DFT results

Formula  Symmetry  Functional  Remark  Formation enthalpy [eV per atom]
HfZrSi2O8  I-4m2  LAK  doubtful: it includes the strain energy of another functional's geometry  -3.52
Mo3N6Nb2Ti  P3m1  PET-OMAD-S (machine-learned potential)  -  -0.98